freestanding (111)-oriented ZrO2 thin film 2 cation layers thick, cut from the ferroelectric orthorhombic Pca2_1 phase, polar axis ∥ c, adsorbate-free by r2SCAN+rVV10 (remark: not checked against measurements) => average M–O_2c bond length on the negative polar face 1.99 Å, average partial charge (Bader) of O with cation coordination number 2 at the negative polar surface -1.24 e, average M–O_3c bond length on the negative polar face 2.13 Å, average partial charge (Bader) of O with cation coordination number 3 at the negative polar surface -1.33 e, average M–O_4c bond length on the negative polar face 2.21 Å, average partial charge (Bader) of O with cation coordination number 4 at the negative polar surface -1.34 e
freestanding (010)-oriented HfO2 thin film 12 cation layers thick, cut from the ferroelectric orthorhombic Pca2_1 phase, polar axis ∥ c, adsorbate-free by r2SCAN+rVV10 (remark: not checked against measurements) => mean d(M–O_2c) at the surface 1.98 Å, avg. Bader charge of surface O (CN = 2) -1.23 e, mean d(M–O_4c) at the surface 2.21 Å, avg. Bader charge of surface O (CN = 4) -1.36 e
substrate-free Hf0.5Zr0.5O2 film 5 cation layers thick, cut parallel to the (001) plane of the tetragonal P42/nmc crystal, indices based on a 3.6 × 3.6 × 5.2 Å unit cell, layered Hf/Zr ordering, bare surfaces by r2SCAN+rVV10 (remark: not checked against measurements) => mean d(M–O_2c) at the surface 2.02 Å, avg. Bader charge of surface O (CN = 2) -1.27 e, mean d(M–O_4c) at the surface 2.25 Å, avg. Bader charge of surface O (CN = 4) -1.33 e